KYS2 [R-3m], (11-20) surface, 4.0 Å film / HSE06@PBE / electron affinity: 1.95 eV